{"compound": "MgZnI4", "space_group": "P2/m", "method": "LDA", "remark": "doubtful: it includes the strain energy of another functional's geometry", "enthalpy of formation [eV atom⁻¹]": -1.12}
{"compound": "WMo3Te8", "space_group": "Pmm2, orthorhombic", "method": "LDA", "remark": "doubtful: it includes the strain energy of another functional's geometry", "enthalpy of formation [eV atom⁻¹]": -0.17}
{"compound": "SnZnTe2", "space_group": "R-3m, rhombohedral", "method": "PBEsol", "enthalpy of formation [eV atom⁻¹]": -0.21}
{"compound": "ZrTiWN3", "space_group": "P3m1, trigonal", "method": "PBEsol", "enthalpy of formation [eV atom⁻¹]": -1.28}
{"compound": "WVS3Se", "space_group": "P3m1, trigonal", "method": "r2SCAN", "remark": "doubtful: it includes the strain energy of another functional's geometry", "enthalpy of formation [eV atom⁻¹]": -0.92}
{"compound": "InGa4N5", "space_group": "Imm2", "method": "LDA", "enthalpy of formation [eV atom⁻¹]": -0.66}
{"compound": "Ga4AlP5", "space_group": "I-4, tetragonal", "method": "PBEsol", "enthalpy of formation [eV atom⁻¹]": -0.44}
{"compound": "fergusonite lutetium orthotantalate", "space_group": "C2/c, monoclinic", "method": "SCAN", "remark": "doubtful: it includes the strain energy of another functional's geometry", "enthalpy of formation [eV atom⁻¹]": -3.55}
{"compound": "BiSbS3", "space_group": "R3m", "method": "PET-OMat-S+D3(BJ) (machine-learned potential)", "enthalpy of formation [eV atom⁻¹]": -0.40}
{"compound": "HfRuCoNi", "space_group": "F-43m, cubic", "method": "r2SCAN", "remark": "doubtful: it includes the strain energy of another functional's geometry", "enthalpy of formation [eV atom⁻¹]": -0.20}
{"compound": "Pb2CGe", "space_group": "P3m1, trigonal", "method": "PBEsol", "enthalpy of formation [eV atom⁻¹]": 1.04}
{"compound": "zinc silicon nitride (ZnSiN2)", "space_group": "P-6m2, hexagonal", "method": "r2SCAN+rVV10", "enthalpy of formation [eV atom⁻¹]": 0.29}
{"compound": "NbMoN2", "space_group": "P-3m1, trigonal", "method": "PBEsol", "enthalpy of formation [eV atom⁻¹]": -0.94}
{"compound": "bismuth triselenide (Bi2Se3)", "system": "sheet", "method": "SevenNet-0+D3(BJ) (machine-learned potential)", "enthalpy of formation [eV atom⁻¹]": -0.35}
{"compound": "Ti2NbCu3", "space_group": "P3m1, trigonal", "method": "PET-OMat-S (machine-learned potential)", "enthalpy of formation [eV atom⁻¹]": 0.14}
{"compound": "HfWV2Si4", "space_group": "Pm, monoclinic", "method": "LDA", "enthalpy of formation [eV atom⁻¹]": -0.42}
{"compound": "Ta4VC5", "space_group": "R-3m", "method": "r2SCAN", "enthalpy of formation [eV atom⁻¹]": -0.69}
{"compound": "PbCaTi2O6", "space_group": "P4/mmm", "method": "PBE", "enthalpy of formation [eV atom⁻¹]": -2.65}
{"compound": "MoSnTe4", "space_group": "P3m1, trigonal", "method": "LDA", "remark": "doubtful: it includes the strain energy of another functional's geometry", "enthalpy of formation [eV atom⁻¹]": 0.03}
{"compound": "InGaCdO4", "space_group": "R3m, rhombohedral", "method": "MACE-MPA-0 (machine-learned potential)", "enthalpy of formation [eV atom⁻¹]": -1.66}
{"compound": "YSc4GaN6", "space_group": "C2, monoclinic", "method": "revPBE", "remark": "doubtful: it includes the strain energy of another functional's geometry", "enthalpy of formation [eV atom⁻¹]": -1.57}
{"compound": "Ti3SnS8", "system": "sheet", "method": "SevenNet-l3i5 (machine-learned potential)", "enthalpy of formation [eV atom⁻¹]": -1.04}
{"compound": "ZrTiS4", "space_group": "P-6m2, hexagonal", "method": "LDA", "remark": "doubtful: it includes the strain energy of another functional's geometry", "enthalpy of formation [eV atom⁻¹]": -1.39}
{"compound": "K4ZnP2", "space_group": "R-3m, rhombohedral", "method": "SevenNet-l3i5 (machine-learned potential)", "enthalpy of formation [eV atom⁻¹]": -0.44}